We ran N12-SX on a monoclinic InAlTe₃(010) slab [Cc, monoclinic] (d_slab = 6.4 Å) and found that its computed bandgap energy is 1.73 eV.

When the neutral V_Se defect (next to 2 Nb and 1 Pd) in monoclinic PdNb₂S₂Se₄ [C2/m, monoclinic] (27-atom simulation cell, with respect to the elemental phases) is calculated with HSE06 (remark: doubtful: it includes the strain energy of another functional's geometry), the E_form is 2.49 eV.